First-principles data

Within r2SCAN+rVV10, a gain peak (mostly the O-H stretch of hydrogen-bonded OH bonded to Si; the higher in wavenumber of 2 such) in the infrared difference spectrum (after less before, reacting groups only, field normal to the surface, 20 cm-1 line width) of the step Ru(chd)(CO)3 → Ru(chd)(CO)2* + CO (chd = 1,3-cyclohexadiene) on α-cristobalite SiO2(101) with 4.9 single silanols per nm² (1.6 nm² cell) (remark: not checked against measurements; the product may have lower forms) is found to have an infrared intensity gained (per cell, as that of one line of the same height) of 62 km/mol.